Computed values

According to r2SCAN+U, PbCu2MnCl6 (R-3) has a net moment of 0.00 μB/atom.
At the r2SCAN+U+rVV10 level, SrMnInCl5 (C2/c) shows a net moment of 0.00 μB/atom.